Ga4AlP2As3 [Imm2], biaxially strained by +1.2% in the (010) plane by DFT (r2SCAN) (remark: doubtful) -> electron effective mass 0.10 m_e
Au2GeSe3 [Cmc21], +1.5% biaxial strain in the (100) plane, other dimensions held by DFT (LDA) -> electron effective mass 0.48 m_e
CdSn2O2I2 [C2/m] by rev-vdW-DF2 -> electron effective mass 0.38 m_e
BeP2 [P21/c], at 5 gigapascals by DFT (r2SCAN) (remark: doubtful) -> electron effective mass 0.42 m_e
RbAg2AuS2 [C2/c] by DFT (LDA) -> electron effective mass 0.39 m_e
NaScO2 [R-3m], on the lattice of NaYbO2 by MVS -> electron effective mass 1.50 m_e
PbHgSeTe [P3m1] by DFT (r2SCAN) (remark: doubtful: the gap is so narrow that the bands may be inverted) -> electron effective mass 0.16 m_e
CdSiBr6 [R-3] by BEEF-vdW -> electron effective mass 0.35 m_e
ZnGa2S4 [P-3m1], at 4 gigapascals by rev-vdW-DF2 -> electron effective mass 0.20 m_e
LiH3O2 [C2/m], biaxially strained by -0.75% in the (001) plane by r²SCAN-L -> electron effective mass 0.57 m_e
InAl2As3 [Imm2] by DFT (PBEsol) -> electron effective mass 0.07 m_e
2H-AgAlO2, +6.75% [0001]/[11-20] shear strain by AM05 -> electron effective mass 0.48 m_e
GaAl4PAs4 [R3m], +1.12% [1-100]/[11-20] shear strain by DFT (PBEsol) (remark: doubtful) -> electron effective mass 0.33 m_e
β-O [R-3m], -2% biaxial strain in the (0001) plane by r²SCAN+D3(BJ) -> electron effective mass 2.71 m_e
Ga2S2Te [I41md], biaxially strained by -3% in the (110) plane by DFT (r2SCAN) (remark: doubtful) -> electron effective mass 0.41 m_e
Mg2La3YO8 [Amm2] by LAK -> electron effective mass 0.56 m_e
C32H30O8S2 [P-1] by PBEsol+D3(BJ) (remark: doubtful: the result may have an error that comes from the set-up or the analysis) -> electron effective mass 4.24 m_e
C4H8N2O2Se [P-1] by r²SCAN+D3(BJ) (remark: doubtful: the cell may not be fully relaxed) -> electron effective mass 3.65 m_e
spinel ZnGa2O4, biaxially strained by +1% in the (001) plane by hybrid DFT (HSE06) -> electron effective mass 0.27 m_e
C10H4N2S2 [P21/c], +3% biaxial strain in the (010) plane by HSE06+D3(BJ) -> electron effective mass 2.47 m_e
YSc2Al2N5 [C2/m], biaxially strained by -1% in the (001) plane by DFT (PBEsol) (remark: doubtful) -> electron effective mass 0.35 m_e
Ag3AuHg2O8 [P-1] by DFT (r2SCAN) -> electron effective mass 2.90 m_e
Mg2CdSn3O6 [Cm] by DFT (r2SCAN) -> electron effective mass 0.29 m_e
Cs2HfBr5I [I4mm], -1% biaxial strain in the (110) plane by LAK (remark: doubtful) -> electron effective mass 1.56 m_e
Ga7AlTe2Se6 [P3m1], ε = +2% along [1-100], all other strain components zero by r²SCAN+D3(BJ) (remark: doubtful) -> electron effective mass 0.44 m_e
SbSe2 [C2/m], biaxially strained by +1% in the (001) plane by r²SCAN+D3(BJ) (remark: doubtful) -> electron effective mass 0.24 m_e
BaLi4Sb2 [R-3m] by DFT (r2SCAN) -> electron effective mass 0.41 m_e
ordered GaTe0.5S0.5 [R3m], uniaxial strain ε = -3% along [1-100] by rev-vdW-DF2 -> electron effective mass 0.15 m_e
ZnS [P3m1] by DFT (PBEsol) -> electron effective mass 0.17 m_e [measured: ZnS (phase not stated): electron mass 0.27 m_e]
Ag2ZnSiSe2Te2 [C2], uniaxial strain ε = +1% along [100] by DFT (PBEsol) (remark: doubtful: the gap is so narrow that the bands may be inverted) -> electron effective mass 0.06 m_e
C6H4S4 [P21/c], at 3 GPa by HSE06+D3(BJ) -> electron effective mass 1.05 m_e
PoBiBr [P3m1], uniaxial strain ε = +1% along [11-20] by r²SCAN+D3(BJ) -> electron effective mass 0.14 m_e